Within scalar-relativistic LDA, an isolated pair of neutral Mn and Tc atoms (lowest electronic state found, relative to the separate atoms) (remark: not checked against measurements) is found to have an E$_{int}$ at R = 2 Å of -3.101 eV.
Within scalar-relativistic r2SCAN, an isolated pair of neutral Mn and Zn atoms (lowest electronic state found, relative to the separate atoms) (remark: not checked against measurements) is found to have an E$_{int}$ at R = 1.2 Å of 36.97 eV, an E$_{int}$ at R = 1.3 Å of 24.40 eV, an E$_{int}$ at R = 1.4 Å of 16.11 eV, an E$_{int}$ at R = 1.5 Å of 10.83 eV, an E$_{int}$ at R = 1.6 Å of 7.205 eV and an E$_{int}$ at R = 1.8 Å of 3.141 eV.
Within scalar-relativistic ωB97M-V, an isolated Mg⁰–Rb⁰ atom pair (lowest electronic state found, relative to the separate atoms) (remark: not checked against measurements) is found to have an E$_{int}$ at R = 1.8 Å of 7.939 eV, an E$_{int}$ at R = 2 Å of 5.014 eV, an E$_{int}$ at R = 2.2 Å of 3.345 eV, an E$_{int}$ at R = 2.4 Å of 2.207 eV, an E$_{int}$ at R = 2.6 Å of 1.414 eV and an E$_{int}$ at R = 2.8 Å of 0.870 eV.
an isolated Si⁰–V⁰ atom pair (lowest electronic state found, relative to the separate atoms) was studied in scalar-relativistic r2SCAN (remark: not checked against measurements), where its E$_{int}$ at R = 0.15 Å equals 11082.0 eV, its E$_{int}$ at R = 0.2 Å equals 6337.8 eV, its E$_{int}$ at R = 0.25 Å equals 4024.7 eV, its E$_{int}$ at R = 0.3 Å equals 2738.2 eV, its E$_{int}$ at R = 0.35 Å equals 1863.6 eV and its E$_{int}$ at R = 0.4 Å equals 1302.4 eV.